{"compound": "reaction NiCp(NO)(g) + 4 N2O(g) → Ni(s) + 5 CO(g) + 5/2 H2(g) + 9/2 N2(g)", "method": "ωB97M(2) with measured sublimation enthalpies", "remark": "the same calculation in ωB97M-V missed its lab check", "reaction enthalpy at 298 K [eV]": -10.14}